Calculated properties

SevenNet-l3i5+D3(BJ) (machine-learned potential) predicts that ordered Cd<sub>0.5</sub>Zn<sub>0.5</sub>Te<sub>0.25</sub>Se<sub>0.5</sub>S<sub>0.25</sub> (R3m) (superlattice with a 1 + 1 repeat) has a volume of 26.1 Å^3/atom.